First-principles data

Crystal  Space group  Functional  Result  measured
monoclinic Gd1 Ge1 K1 S4  P21, #4  r2SCAN+rVV10 and HSE06  high-frequency dielectric constant ε_∞ 4.43; vibrational part of the static dielectric constant 4.94; refraction index 2.10; double refraction 0.274; R (below E_g) 0.127; electronic polarizability volume 22.3 Å³ per formula unit  -
MgV2O6  C2/c  r2SCAN meta-GGA  high-frequency dielectric constant ε_∞ 3.67; vibrational part of the static dielectric constant 4.62; refraction index 1.91; double refraction 0.265; R (below E_g) 0.099; electronic polarizability volume 13.6 Å³ per formula unit  -
Gd2SiO5  P21/c  HSE06 hybrid DFT  high-frequency dielectric constant ε_∞ 3.47; refraction index 1.86; double refraction 0.041; R (below E_g) 0.091; electronic polarizability volume 11.2 Å³ per formula unit  refractive index 1.85 (emission peak 430 nm)
orthorhombic Mg1 Ni1 O6 Pt2  Cmmm, #65  HSE06 hybrid DFT  high-frequency dielectric constant ε_∞ 6.33; refraction index 2.52; double refraction 0.236; R (below E_g) 0.186; electronic polarizability volume 16.2 Å³ per formula unit  -
RuGa2  Fddd  r2SCAN meta-GGA  high-frequency dielectric constant ε_∞ 24.9; vibrational part of the static dielectric constant 38.0; refraction index 4.99; double refraction 0.508; R (below E_g) 0.444; electronic polarizability volume 8.91 Å³ per formula unit  -
ferruccite (NaBF4)  Cmcm, #63  HSE06 hybrid DFT  high-frequency dielectric constant ε_∞ 1.73; refraction index 1.31; double refraction 0.007; R (below E_g) 0.018; electronic polarizability volume 3.25 Å³ per formula unit  refractive index 1.3012 (orthorhombic, at 589 nm, middle principal value)
Ba2B2O5  P21/c  HSE06 hybrid DFT  high-frequency dielectric constant ε_∞ 2.75; refraction index 1.66; double refraction 0.085; R (below E_g) 0.061; electronic polarizability volume 12.6 Å³ per formula unit  -
LaSiF7  P21/m  r2SCAN meta-GGA  high-frequency dielectric constant ε_∞ 2.18; refraction index 1.48; double refraction 0.017; R (below E_g) 0.037; electronic polarizability volume 8.12 Å³ per formula unit; highest polar LO phonon frequency 862 1/cm  -
olivine-type Er2ZnS4  -  HSE06 hybrid DFT  high-frequency dielectric constant ε_∞ 5.23; refraction index 2.29; double refraction 0.014; R (below E_g) 0.153; electronic polarizability volume 22.8 Å³ per formula unit  -
Ag3PdSc3O8  C2/m  r2SCAN meta-GGA  high-frequency dielectric constant ε_∞ 5.52; vibrational part of the static dielectric constant 6.70; refraction index 2.35; double refraction 0.181; R (below E_g) 0.162; electronic polarizability volume 30.6 Å³ per formula unit  -
BaPdCr2O8  P-3  r2SCAN and HSE06  high-frequency dielectric constant ε_∞ 4.51; vibrational part of the static dielectric constant 4.99; refraction index 2.12; double refraction 0.183; R (below E_g) 0.130; electronic polarizability volume 23.0 Å³ per formula unit  -
rhombohedral F6 K1 Os1  R-3, #148  HSE06 hybrid DFT  high-frequency dielectric constant ε_∞ 2.25; refraction index 1.50; double refraction 0.023; R (below E_g) 0.040; electronic polarizability volume 8.24 Å³ per formula unit  -
orthorhombic Cr1 Mn1 O4  Cmcm, #63  HSE06 hybrid DFT  high-frequency dielectric constant ε_∞ 5.13; refraction index 2.26; double refraction 0.275; R (below E_g) 0.150; electronic polarizability volume 10.5 Å³ per formula unit  -
trigonal Ca1 Ir1 O6 Pd1  P-31c, #163  r2SCAN and HSE06  high-frequency dielectric constant ε_∞ 7.33; vibrational part of the static dielectric constant 7.55; refraction index 2.71; double refraction 0.964; R (below E_g) 0.212; electronic polarizability volume 18.7 Å³ per formula unit  -
orthorhombic Nb1 P2 S8  Cmce, #64  HSE06 hybrid DFT  high-frequency dielectric constant ε_∞ 4.55; refraction index 2.13; double refraction 0.485; R (below E_g) 0.131; electronic polarizability volume 36.3 Å³ per formula unit  -
monoclinic La2 O11 Te4  C2/c, #15  HSE06 hybrid DFT  high-frequency dielectric constant ε_∞ 4.02; refraction index 2.01; double refraction 0.246; R (below E_g) 0.112; electronic polarizability volume 32.7 Å³ per formula unit  -